Ga1 Ge1 Sb1 Te4 in R3m, #160, 2D sheet, 2 ML
functional: DFT-LDA
remark: doubtful
density of states within about 0.2 eV of the Fermi level: 0.670 states/eV per atom

Co1 Ir1 Ni1 Si6(100) surface in Imm2, #44, 5.7 Å thick film
functional: DFT (PBEsol)
density of states within about 0.2 eV of the Fermi level: 0.422 states/eV per atom

CsCl-type ScAg(110) surface, 12.2 Å thick film
functional: DFT-LDA
density of states within about 0.2 eV of the Fermi level: 1.029 states/eV per atom

Ga2 Mg1 Sc2 in P4/mbm, #127
functional: DFT-LDA
density of states within about 0.2 eV of the Fermi level: 0.706 states/eV per atom

Mo1 W1 in Cmmm, #65
functional: optB88-vdW
density of states within about 0.2 eV of the Fermi level: 0.558 states/eV per atom
mean Fermi velocity: 7.655 10⁵ m/s

C1 N1 Ti2 V2(100) surface in C2/m, #12, 10.2 Å thick film
functional: DFT (PBEsol)
density of states within about 0.2 eV of the Fermi level: 0.738 states/eV per atom
spin polarisation near the Fermi level: 5.98 %
largest spin moment on one atom: 0.860 μB

Al3 Ga1 N3 P1 in P3m1, #156
functional: revPBE
density of states within about 0.2 eV of the Fermi level: 0.055 states/eV per atom

As1 Nb2 P1(010) surface in Imm2, #44, 5.1 Å thick film
functional: WC+SOC
density of states within about 0.2 eV of the Fermi level: 0.904 states/eV per atom

pyrite CuS2(001) surface, 8.6 Å thick film
functional: r²SCAN+D3(BJ)
density of states within about 0.2 eV of the Fermi level: 0.540 states/eV per atom

Pd2 Si2 Th1 in I4/mmm, #139
functional: DFT (r2SCAN)
density of states within about 0.2 eV of the Fermi level: 0.421 states/eV per atom

bcc Nb(111) surface, 4.8 Å thick film
functional: optB88-vdW
density of states within about 0.2 eV of the Fermi level: 0.917 states/eV per atom

Hf1 N3 Ti2(10-10) surface in P-3m1, #164, 10.6 Å thick film
functional: BLYP
density of states within about 0.2 eV of the Fermi level: 0.454 states/eV per atom